DFT results

HSE06 gives NbCd3 (Pm-3m, no. 221) a density of states within about 0.2 eV of the Fermi level of 0.326 states/eV per atom and a mean Fermi velocity of 6.450 10⁵ m/s. r²SCAN predicts that ErAuCu4 (F-43m, no. 216) has a density of states within about 0.2 eV of the Fermi level of 0.721 states/eV per atom, a spin polarisation near the Fermi level of -22.59 % and a largest spin moment on one atom of 2.845 μB. r²SCAN predicts that Ga5N2PSb2 (R3m, no. 160) (under an applied pressure of 5 GPa) has a density of states within about 0.2 eV of the Fermi level of 0.144 states/eV per atom. HSE06 gives YGaSnSi (P4/mmm, no. 123) (under biaxial strain of +3% in the (110) plane, other dimensions fixed) a density of states within about 0.2 eV of the Fermi level of 0.331 states/eV per atom, an energy relative to the unstrained cell of 19.61 meV/atom and a mean in-plane stress, positive in tension of 4.572 GPa. GGA-PBEsol predicts that ReFe4Co4Ni (P4mm, no. 99) (remark: doubtful) has a density of states within about 0.2 eV of the Fermi level of 1.015 states/eV per atom and a spin polarisation near the Fermi level of -55.84 %. PBEsol+SOC gives NdGeSi (Cmcm) a density of states within about 0.2 eV of the Fermi level of 2.539 states/eV per atom, a largest spin moment on one atom of 2.910 μB and a largest orbital moment on one atom, in size of 2.537 μB. LDA+SOC gives CoCu (P-3m1) a density of states within about 0.2 eV of the Fermi level of 0.789 states/eV per atom, a largest spin moment on one atom of 1.550 μB and a largest orbital moment on one atom, in size of 0.068 μB. OFR2 gives Zr3TiAs4 (P3m1, no. 156) (under an applied pressure of 5 GPa) a density of states within about 0.2 eV of the Fermi level of 0.349 states/eV per atom. PBEsol+SOC predicts that RbMnSe2 (I-4m2, no. 119) has a density of states within about 0.2 eV of the Fermi level of 0.458 states/eV per atom, a largest spin moment on one atom of 3.675 μB and a largest orbital moment on one atom, in size of 0.039 μB. HSE06 gives EuAuP (I-4m2, no. 119) a density of states within about 0.2 eV of the Fermi level of 0.120 states/eV per atom, a spin polarisation near the Fermi level of 64.97 % and a largest spin moment on one atom of 6.984 μB. r²SCAN predicts that MnPt2Al (Cmmm, no. 65) ((010) in-plane biaxial strain of +1%) (remark: not the ground state) has a density of states within about 0.2 eV of the Fermi level of 0.303 states/eV per atom, a mean Fermi velocity of 6.853 10⁵ m/s, a spin polarisation near the Fermi level of 18.20 %, a largest spin moment on one atom of 4.136 μB, an orbital moment of the most magnetic element of 0.028 μB and an energy relative to the unstrained cell of 2.047 meV/atom. BEEF-vdW predicts that CeBiTe (P4/nmm, no. 129) (under biaxial strain of -4.5% in the (100) plane, other dimensions fixed) has a density of states within about 0.2 eV of the Fermi level of 2.027 states/eV per atom, a spin polarisation near the Fermi level of 84.40 % and a largest spin moment on one atom of 0.767 μB.